Simulation summary

A C atom (in a molecule with no bond to the surface; bonded to H, O and C) of intact adsorbed benzaldehyde on hydroxylated alpha-phase Al₂O₃ (0001) with 15.3 × 10¹⁴ bridging OH groups per cm² (at a coverage of 0.73/nm²) was studied in r2SCAN+rVV10, where its length of the C–H bond equals 1.11 Å, its length of the C–O bond equals 1.22 Å, its length of the C–C bond equals 1.47 Å and its height relative to the topmost heavy atom of the surface before adsorption equals 2.6 Å.

Within HSE, a Pt interstitial in tetragonal germanium dioxide (Δμ_i = 0 for all elements, relative to the elemental phases) (remark: a lower state may be missing; a hybrid suits this metal reservoir poorly; not checked against measurements) is found to have a formation energy (E_F = E_g/2) of 6.38 eV, a favoured charge state with the Fermi energy at the middle of the band gap of 2 e, a defect formation energy of the +4 charge state for E_F at the valence band edge of -0.69 eV, a defect formation energy of the +2 charge state for E_F at the valence band edge of 2.60 eV, a defect formation energy of the +1 charge state for E_F at the valence band edge of 5.54 eV and a defect formation energy of the 0 charge state for E_F at the valence band edge of 8.89 eV.

Within PBEsol at r2SCAN's lattice, a pair made of a Sn substitutional on In and a C substitutional on P in zinc-blende indium phosphide (F4̄3m) (0 charge state, C_3v configuration) is found to have a defect bond length d_C-Sn from a single-k-point calculation in the 64-site supercell of 2.201 Å.

Within r²SCAN, an O atom (neighbours Zn at 1.88 Å (which has 4 O), In at 2.03 Å (5 O), In at 2.16 Å (5 O); 3.18 Å from the defect) at an O vacancy with one H 3.4 Å away (charge -1; as H on metal; the missing O was bonded to 3 In and 1 Zn; the metals nearest to the vacant site are Zn at 1.6 Å, In at 1.9 Å, In at 1.9 Å, In at 2.8 Å and In at 3.4 Å) in amorphous In-Zn mixed oxide with a molar In-to-Zn ratio of 1:1 (remark: not checked against measurements; a learned potential made the glass; it may ionize in a larger cell; metals trap two of the electrons, and in HSE06 such forms are almost never as stable as charge +1; without the cell's charged background, about 0.2 eV higher per unit of positive charge; with the core hole its sign may differ) is found to have an O 1s BE shift (initial state only) vs. mean O BE of the defect-free film of -0.38 eV and an initial-state O 1s core-level binding energy shift relative to the same atom in the defect-free structure of -0.59 eV.